compound; space group; case; theory; remark; result
Rh2Ni3; I4/mmm; -; PBEsol+SOC; -; net magnetization 0.6 μB/atom
IrRhCdIn; F-43m; -; PBEsol; -; bulk elastic modulus 186 GPa
ordered Ba0.5Ca0.5N2; C2; -3% (001) biaxial strain, out-of-plane dimension fixed; PET-OMat-S (machine-learned potential); -; lowest zone-center optical phonon frequency (negative if imaginary) 122.7 cm^-1
MgCu2SiTe4; I-42m; -; PET-OMat-S (machine-learned potential); -; "G_Hill 19.55 GPa; VRH Young's modulus 51.65 GPa; C11 65.61 GPa; C12 40.39 GPa; C13 40.18 GPa; C33 60.08 GPa"
LaIrZn; P-6m2; -; r²SCAN; -; volume per atom 22 Å^3/atom
K2AgSbO4; I-4; -; r2SCAN+SOC; -; calculated Eg (direct) 1.232 eV
Sr4Pt; P2/m; fixed Ba4Pt cell; r²SCAN; -; DOS near EF (about ±0.2 eV) 0.771 states/eV per atom
LiYPtSn; F-43m; -; r2SCAN-L; -; volume per atom 19 Å^3/atom
zinc-blende indium(III) phosphide; F-43m; biaxially strained by -1% in the (110) plane; r²SCAN; -; "total energy per atom referenced to zero strain 2.175 meV per atom; average of the two in-plane principal stresses (tension taken as positive) -1.363 GPa"
α-Ti; P63/mmc; +1% uniaxial strain along [0001]; r²SCAN; -; "resistivity–mean free path product in the basal plane 13.40 10⁻¹⁶ Ω m²; ρλ product along [001] 10.45 10⁻¹⁶ Ω m²; total energy per atom referenced to zero strain 0.955 meV per atom; uniaxial stress (tension positive) 1.619 GPa"
CaBeZn2O4; I-42m; -; PBE0; without LO-TO splitting; highest Γ-point phonon frequency 685 cm^-1
NbW3; P4/mmm; -; WC; -; volume per atom 16 Å^3/atom
ordered BCl1.5I1.5; P-6; -; LDA; doubtful: it relaxed to a cell whose proportions differ from the given one's by over 8%; "lowest zone-center optical phonon frequency (negative if imaginary) 35.27 cm^-1; direction-averaged optical dielectric constant 3.520; orientationally averaged refractive index in the long-wavelength limit 1.876; birefringence Δn (ne − no) -0.340"
Cs2SiCl6; Fm-3m; -; AM05; -; lowest zone-center optical phonon frequency (negative if imaginary) 42.01 cm^-1
ScZn2SbO6; R3; -; HSE06; -; calculated Eg (direct) 4.533 eV
ordered HfCl2I0.5Br1.5; P1; -; rVV10; -; "G_Hill 6.03 GPa; VRH Young's modulus 15.91 GPa; largest normal-mode wavenumber at the simulation cell's Brillouin-zone center 289.4 cm^-1; formation energy referenced to the P2/c phases of HfCl2Br2 and HfCl2I2 2.298 meV per atom; Poisson's ratio νH in the Hill approximation 0.318"
Ba2AuP; R3m; -; TASK; -; calculated Eg (direct) 1.712 eV
Au3CuAg2; C2/m; -; r²SCAN; -; "shortest bond length from Au to its first coordination sphere 2.808 Å; maximum first-shell Au–neighbour separation r_max 2.955 Å"
MoSnO4; P2_13; biaxially strained by +3% in the (001) plane; HSE06; -; calculated Eg (direct) 4.002 eV
BaSrLaTaO6; R3; -; HSE06; -; calculated band gap 5.2 eV
Fe2TaGe; Fm-3m; -; PBEsol; -; net magnetization 0.2 μB/atom
Sc2Co3Ga; R-3m; +0.5% uniaxial strain parallel to [1-100]; PET-OMat-S (machine-learned potential); -; lowest zone-center optical phonon frequency (negative if imaginary) 97.58 cm^-1
SbLaO3; R3m; -; HSE06; doubtful; orientationally averaged effective hole mass (harmonic average) 3.195 m_e
Sn6STe5; P-3m1; -; PBEsol; -; volume per atom 30 Å^3/atom